| crystal | space group | functional | volume [Å³/atom] |
|---|---|---|---|
| InGaN2 | Cm | MACE-MPA-0 (machine-learned potential) | 13.8 |